First-principles data

Crystal, Space group, Functional, Bulk modulus K [GPa]
L12 NbIr3, -, DFT-r2SCAN, 339
dolomite-type MnSn(BO3)2, -, r²SCAN+U, 153
Ti5Si3O, P63/mcm, DFT-r2SCAN, 173
LaNiSn, Pnma, DFT-r2SCAN, 70